Simulation summary

NbCoCu (space group Imma), -2.4% strain applied along the [001] axis by DFT-r2SCAN => volume 13.3 Å³ per atom
Nb3ZrO8 (space group I-42m) by MACE-MPA-0 (machine-learned potential) => volume 11.3 Å³ per atom
Sr2NbZrO6 (space group P4/mmm), at 15 GPa by AM05 => volume 12.7 Å³ per atom
O3-NaCrO2 (space group R-3m) by DFT-PBEsol => volume 10.2 Å³ per atom
InAl4BN6 (space group P3m1) by PET-OMat-S (machine-learned potential) => volume 10.7 Å³ per atom
W4GeSi7 (space group Amm2), pressure: 4 GPa by MACE-MPA-0 (machine-learned potential) => volume 13.5 Å³ per atom
CSi7 (space group Pmm2), pressure: 2 GPa by PET-MAD-S 1.6 (machine-learned potential) => volume 16.9 Å³ per atom
MgSiSb2 (space group Pna2_1) by DFT (LDA) => volume 29.6 Å³ per atom